Computed values

a 6-atom Nb cluster on hydroxylated α-Al2O3(0001), with 15.3 bridging OH per nm², lowest flat-lying form by r²SCAN+rVV10 (remark: the program warned about an electronic state; the flat form isn't level) -> shortest Nb-Nb distance within the cluster 2.25 Å, shortest distance to a surface H atom 2.16 Å, net Bader charge on the cluster 0.56 e, net Hirshfeld spin moment on the cluster 0.1 μB, adhesion energy against the free cluster frozen in this shape (positive if bound) 4.09 eV